Computed values

AlIn<sub>2</sub>P<sub>3</sub> (#119), bands: hse06, direction: fastest, kelvin: 600, field: 100, length: 50, height: 0.02 by ensemble Monte Carlo (on r²SCAN's valleys corrected by HSE06, with an input set by hand) (remark: with an input chosen by hand) => electron mobility along the field by Monte Carlo at 600 K 160 cm²/(V s)
Ag2InGaO4 (P2/m), bands: hse06, direction: fastest, kelvin: 600, field: 100, length: 50 by ensemble Monte Carlo (on r²SCAN's valleys corrected by HSE06) => electron mobility along the field by Monte Carlo at 600 K 110 cm²/(V s)
MgGeAs2 (I-42d), bands: r2scan, direction: fastest, kelvin: 600, field: 100, length: 50 by Monte Carlo on r²SCAN's valleys => electron mobility along the field by Monte Carlo at 600 K 750 cm²/(V s)